Formula & Space group & System & Functional & Result \\
\hline
Cs$_2$HgPbS$_4$ & C2 & - & DFT (r2SCAN) & ΔE$_f$ -0.8 eV per atom \\
BCl$_3$ & P6$_3$/m & under 3 GPa & PBEsol+D3(BJ) & lowest ω$_{opt}$(Γ) (< 0 if imaginary) 70.42 cm-1 \\